Calculated properties

We ran r²SCAN+rVV10 on Li2ZnGeSe2S2 (space group Pmn21) and found that its density is 3.64 g/cm³, its energy above competing phases is 2 meV/atom and its cohesive energy is 3.53 eV/atom.
We ran DFT (r2SCAN) on Hf$_3$Al$_{10}$Ga$_6$Gd$_{12}$O$_{48}$ (space group R$\bar{3}$) and found that its density is 6.78 g/cm³, its energy above competing phases is 44 meV/atom and its cohesive energy is 6.55 eV/atom.
When BeLa$_7$Ca$_{16}$Sb$_8$O$_{48}$ (space group P1) is calculated with r²SCANh, the density is 5.05 g/cm³ and the energy above competing phases is 86 meV/atom.
We ran DFT (r2SCAN) on half-Heusler CoTiSb and found that its density is 7.57 g/cm³, its energy above competing phases is -280 meV/atom and its cohesive energy is 4.64 eV/atom.
When ordered MgIn$_{0.5}$Al$_{1.5}$Te$_2$Se$_2$ (space group P2) is calculated with r²SCAN+rVV10, the density is 4.32 g/cm³, the energy above competing phases is 37 meV/atom and the cohesive energy is 3.60 eV/atom.
When MoCaO$_4$ (space group Ia$\bar{3}$d) is calculated with r²SCAN+U, the density is 3.73 g/cm³ and the energy above competing phases is 148 meV/atom. As measured, MoCaO4 (powellite, I41/a) has a density of 4.23 g/cm³.
We ran r²SCAN+rVV10 on Mg2InGaI6 (space group P21/m) and found that its density is 4.74 g/cm³, its energy above competing phases is 43 meV/atom and its cohesive energy is 2.68 eV/atom.
When BiS$_2$ (space group P2$_1$/c) is calculated with r²SCAN+rVV10, the density is 6.40 g/cm³, the energy above competing phases is 57 meV/atom and the cohesive energy is 3.22 eV/atom.
When Ir$_2$Ba$_3$O$_7$ (space group I4/mmm) is calculated with DFT (r2SCAN), the density is 8.72 g/cm³, the energy above competing phases is 55 meV/atom, the cohesive energy is 5.32 eV/atom and the states at Fermi level is 0.42 per eV per atom.
When SnSc$_2$Sm$_2$SiO (space group C2/m) is calculated with DFT (r2SCAN), the density is 6.11 g/cm³, the energy above competing phases is 2 meV/atom and the states at Fermi level is 0.42 per eV per atom.
When ZrIn$_7$Lu$_{27}$N$_{35}$ (space group R3) is calculated with DFT (r2SCAN), the density is 11.03 g/cm³, the energy above competing phases is 51 meV/atom, the cohesive energy is 6.01 eV/atom and the states at Fermi level is 0.07 per eV per atom.
We ran DFT (r2SCAN) on Tl2GeO3 (space group Cmce) and found that its density is 7.73 g/cm³, its energy above competing phases is 28 meV/atom and its cohesive energy is 4.07 eV/atom.
When Bi$_2$Ba$_2$O$_5$ (space group P3$_1$21) is calculated with r²SCAN+U, the density is 7.67 g/cm³.
When CsBaTa3Ru8In2Sn5 (space group Pmmm) is calculated with r²SCAN+rVV10, the density is 8.85 g/cm³, the energy above competing phases is 86 meV/atom, the cohesive energy is 5.54 eV/atom and the states at Fermi level is 0.27 per eV per atom.
We ran DFT (r2SCAN) on Zr$_{11}$N$_{16}$ (space group P$\bar{4}$) and found that its density is 6.56 g/cm³, its energy above competing phases is 150 meV/atom and its cohesive energy is 6.72 eV/atom.
When Zr$_6$KSe$_8$ (space group P$\bar{3}$) is calculated with DFT (r2SCAN), the density is 5.72 g/cm³, the energy above competing phases is 37 meV/atom, the cohesive energy is 5.24 eV/atom and the states at Fermi level is 0.50 per eV per atom.
We ran DFT (r2SCAN) on Nb$_5$TiGe$_6$Sb$_5$Te (space group P4mm) and found that its density is 8.11 g/cm³, its cohesive energy is 4.57 eV/atom and its states at Fermi level is 0.289 per eV per atom.
We ran DFT (r2SCAN) on Al$_2$ZnNb (space group I4/mmm) and found that its density is 5.58 g/cm³, its cohesive energy is 4.07 eV/atom and its states at Fermi level is 0.426 per eV per atom.
We ran r²SCAN+rVV10 on PbS$_3$ (space group P2$_1$/m) and found that its density is 4.95 g/cm³, its energy above competing phases is 83 meV/atom and its cohesive energy is 3.31 eV/atom.
When Ga$_2$CuLi$_4$SbS$_8$ (space group P$\bar{4}$2m) is calculated with r²SCAN+rVV10, the density is 3.18 g/cm³, the energy above competing phases is 25 meV/atom and the cohesive energy is 3.71 eV/atom.
We ran DFT (r2SCAN) on GdBiV$_5$O$_{18}$P (space group P1) and found that its density is 4.12 g/cm³, its energy above competing phases is 56 meV/atom and its cohesive energy is 5.75 eV/atom.
We ran DFT (PBEsol) on monoclinic VLiO$_3$ (space group C2/c) and found that its density is 3.03 g/cm³ and its energy above competing phases is 6 meV/atom. Measurements on it find a density of 3.005 g/cm³ (single crystal, Archimedes).
When NiAu2Pb6 (space group P-62m) is calculated with DFT (r2SCAN), the density is 12.66 g/cm³, the energy above competing phases is 61 meV/atom, the cohesive energy is 3.15 eV/atom and the states at Fermi level is 0.37 per eV per atom.
When InTh5Te4 (space group P2/m) (no spin) is calculated with r²SCAN+rVV10, the density is 10.38 g/cm³, the cohesive energy is 5.46 eV/atom and the states at Fermi level is 0.62 per eV per atom.